Task: estimate the DFT (r2SCAN) result for interfacial C at coincident Ru(0001)/w-AlN(000-1) (N-terminated) (areal solute density 1/0.76 nm⁻², commensurate 4:3 surface cells, θ = 30°, ε(AlN) = 0.5%, 0.5%) (remark: not checked against measurements; an idealized interface, with no sites tried inside the AlN).
Answer: solute trapping energy at the most stable trap site relative to an interstitial site in bulk Ru, negative if trapped -0.72 eV